| compound | case | theory | remark | core-level N 1s binding energy (from the vacuum level of the adsorbate-free surface, calibrated to one measured line) [eV] | core-level N 1s binding-energy shift (relative to the substrate's own line) [eV] | initial-state part of the N 1s shift (relative to the substrate's own line) [eV] | final-state (screening) part of the N 1s shift (relative to the substrate's own line) [eV] |
|---|---|---|---|---|---|---|---|
| Si3N4(0001) (β phase, NH2: 6.0 nm⁻², NH: 6.0 nm⁻²) | surface N atom (bonded to 2 Si, and to Hf of the adsorbate; 1.5 Å below the adsorbate-free surface's top heavy atom) beside the adsorbed product of the step N-HfCl3* + NH3 → N-HfCl2(NH2)* + HCl (earlier: HfCl4 binds at N-H and loses Cl as HCl), adsorbate coverage of 0.67 per nm² | r2SCAN ΔSCF on r2SCAN+rVV10 geometries | its lab check passed, but had no case like this; the product may have lower forms | 399.78 | -0.64 | -0.51 | -0.13 |